DFT results

Q: What does optPBE-vdW give for the (110) tetragonal TiNi2Ga surface (#123) (4.3 Å slab)?
A: The density of states within about 0.2 eV of the Fermi level is 0.779 states/eV per atom.

Q: What does LDA give for the (11-20) hexagonal BaAuGe surface (#187) (8.9 Å slab)?
A: The density of states within about 0.2 eV of the Fermi level is 0.982 states/eV per atom.

Q: What does r2SCAN give for the (10-10) trigonal In2AlAs3 surface (#164) (10.2 Å slab)?
A: The density of states within about 0.2 eV of the Fermi level is 0.337 states/eV per atom.

Q: What does HSE06 give for a thin film exposing the (100) face of Sr4Sb2N (thickness ≈ 10 Å, indices referred to the ordered cell, Bi substituted for the outermost Sb)?
A: The density of states within about 0.2 eV of the Fermi level is 0.801 states/eV per atom.

Q: What does HSE06 give for the (101) tetragonal Ni5Cu surface (#123) (4.8 Å slab)?
A: The density of states within about 0.2 eV of the Fermi level is 0.298 states/eV per atom, the spin polarisation near the Fermi level is -23.39 % and the largest spin moment on one atom is 1.107 μB.

Q: What does PBEsol give for a thin film exposing the (101) face of TaRu3Ge2 (thickness ≈ 11 Å, indices referred to the ordered cell, Ni substituted for the outermost Ru)?
A: The density of states within about 0.2 eV of the Fermi level is 0.583 states/eV per atom.

Task: estimate the PBEsol result for the (101) tetragonal La3Ta2N6 surface (#139) (4.0 Å slab).
Answer: density of states within about 0.2 eV of the Fermi level 0.417 states/eV per atom

Q: What does r2SCAN give for the (10-10) surface of Ba3FeSb2O6 (P-3m1) (15.0 Å film) (remark: not the ground state)?
A: The density of states within about 0.2 eV of the Fermi level is 0.319 states/eV per atom and the largest spin moment on one atom is 3.693 μB.

Q: What does LDA give for the (0001) rhombohedral V3N2 surface (#167) (7.1 Å slab)?
A: The density of states within about 0.2 eV of the Fermi level is 0.910 states/eV per atom.

Q: What does r2SCAN give for a free-standing 2D crystal of monoclinic PtPd3Se8 (#12) (2-layer-thick film)?
A: The density of states within about 0.2 eV of the Fermi level is 0.334 states/eV per atom.

Q: What does PBEsol give for the (100) surface of TiTaMo4 (Cmmm) (6.7 Å film)?
A: The density of states within about 0.2 eV of the Fermi level is 1.157 states/eV per atom.

Task: estimate the PBEsol result for the (110) tetragonal FeCo4Al3 surface (#123) (6.0 Å slab).
Answer: density of states within about 0.2 eV of the Fermi level 0.863 states/eV per atom, spin polarisation near the Fermi level -23.18 % and largest spin moment on one atom 2.816 μB